Computed values

## 4H-SiC, defect pair of a carbon monovacancy and a silicon-on-carbon antisite defect, 4H polytype, charge -1, spin 1/2, on the quasi-cubic site of C and the quasi-cubic site of C, about C1 symmetry, nucleus: C with 4 Si at 1.86 to 1.90 Å, 4.79 Å from the atom with the most spin
PBEsol on HSE06 geometries results
A_iso(¹³C): 11.7 MHz
anisotropic ¹³C HFC A_aniso (A∥ = A_iso + 2A_aniso): 1.99 MHz
N↑ − N↓ in the atom's Voronoi cell: 0.020 electrons